| crystal | functional | remark | nearest-neighbour distance to Cu at the preferred adsorption site [angstrom] | vertical distance above the outermost atom of the clean surface, at the minimum-energy site [angstrom] | Bader charge q in the most favorable site [e] | absolute value of the Hirshfeld-projected spin moment on the adatom, most stable site [μB] |
|---|---|---|---|---|---|---|
| a single W adatom on Cu(100) with a quarter monolayer of O | r2SCAN+rVV10 | a lower site may have been missed; the adatom is metastable, as it's lower once it enters or rearranges the surface; the added element's arrangement is assumed | 2.55 | 1.04 | 0.33 | 3.85 |